K2AgAuTe2 (P-6m2, #187); DFT-r2SCAN; enthalpy of formation: -0.8 eV/atom
CaAu2GeS4 (I222, #23); DFT-r2SCAN; volume: 24 A^3/atom